r2SCAN meta-GGA predicts that Sr2ZnSbO6 [I4/m] has a nearest neighbours (Sb–O) of 1.97 Å, a nearest neighbours (Zn–O) of 2.04 Å and a nearest neighbours (Sr–O) of 2.63 Å.
r2SCAN+rVV10 gives AcNpN2I [P21/m] a nearest neighbours (Np–N) of 2.12 Å, a nearest neighbours (Ac–N) of 2.46 Å and a nearest neighbours (Np–I) of 3.51 Å.
r2SCAN meta-GGA gives La3Co2Ga2N3 [I4/mmm] a nearest neighbours (Co–N) of 1.76 Å, a nearest neighbours (Co–Ga) of 2.39 Å and a nearest neighbours (La–N) of 2.46 Å.
r2SCAN+rVV10 gives CsCeFeS3 [P21/m] a nearest neighbours (Fe–S) of 2.28 Å, a nearest neighbours (Ce–S) of 2.81 Å and a nearest neighbours (Cs–S) of 3.51 Å.